{"formula": "orthorhombic Mg4La4Bi3SbO2", "sg": "Amm2, #38", "xc": "TM", "remark": "doubtful: it includes the strain energy of another functional's geometry", "energy of mixing from Mg2La2Sb2O and Mg2La2Bi2O in the I4/mmm structure [meV/atom]": 1.425}